DFT results

dissociation of adsorbed CH3CH2CH2 into adsorbed CH3CHCH2 and H on Ru(10-15) | harmonic transition-state theory on r²SCAN+rVV10//rev-vdW-DF2 (remark: the same calculation in rev-vdW-DF2 missed its lab check on barriers) | log10 of the rate constant of the forward reaction in s⁻¹ at 200 °C 12.9 | log10 of the rate constant of the forward reaction in s⁻¹ at 300 °C 12.9 | log10 of the rate constant of the forward reaction in s⁻¹ at 400 °C 12.9 | log10 of the site-normalized backward rate constant in s⁻¹ at unit coverages, 300 °C 6.3
reaction Mo(PhEt)2* + O* → Mo(PhEt)* + cyclo[C(CH2CH3)(O)CHCHCHCHCH]* on Mo(110) precovered with 4.6 O per nm², 1.75 nm² cell, PhEt: ethylbenzene | harmonic transition-state theory on optB88-vdW//rev-vdW-DF2 (remark: the same calculation in rev-vdW-DF2 missed its lab check on clean surfaces' barriers; only an estimate, as no saddle converged; may be too fast, as any rise to the separated fragments isn't counted) | log10(k_f/s⁻¹) at 200 °C, per site at unit coverages -0.6 | log10(k_f/s⁻¹) at 300 °C, per site at unit coverages 1.7 | log10(k_f/s⁻¹) at 400 °C, per site at unit coverages 3.3
reaction CF3C(O)2CHC(CF3)O* → hfac* + O* on Ir(111), hfac: hexafluoroacetylacetonate | harmonic transition-state theory on rev-vdW-DF2 (remark: this method missed its lab check on barriers) | log10 of the rate constant of the forward reaction in s⁻¹ at 200 °C 6.0 | log10 of the rate constant of the forward reaction in s⁻¹ at 300 °C 7.2 | log10 of the rate constant of the forward reaction in s⁻¹ at 400 °C 8.1 | log10 of the site-normalized backward rate constant in s⁻¹ at unit coverages, 300 °C 5.2
reaction Rh(EtCp)(chd)* → Rh(cyclo[C(CHCH3)CHCHCHCH])(chd)* + H* on Rh(111), chd: 1,3-cyclohexadiene | harmonic transition-state theory on optB88-vdW//rev-vdW-DF2 (remark: the same calculation in rev-vdW-DF2 missed its lab check on barriers) | log10 of the rate constant of the forward reaction in s⁻¹ at 200 °C 9.4 | log10 of the rate constant of the forward reaction in s⁻¹ at 300 °C 10.1 | log10 of the rate constant of the forward reaction in s⁻¹ at 400 °C 10.5 | log10 of the site-normalized backward rate constant in s⁻¹ at unit coverages, 300 °C -7.6 | log10 of the reactive uptake coefficient per gas-surface collision at T = 300 °C 0.0
dissociation of adsorbed CH3N(C)CH2CH(CH2)O into adsorbed CH3N(C)CH2CHCH2 and O on Ni(111) | harmonic transition-state theory on optB88-vdW//rev-vdW-DF2 (remark: the same calculation in rev-vdW-DF2 missed its lab check on barriers) | log10 of the rate constant of the forward reaction in s⁻¹ at 200 °C 9.1 | log10 of the rate constant of the forward reaction in s⁻¹ at 300 °C 9.8 | log10 of the rate constant of the forward reaction in s⁻¹ at 400 °C 10.3 | log10 of the site-normalized backward rate constant in s⁻¹ at unit coverages, 300 °C 3.4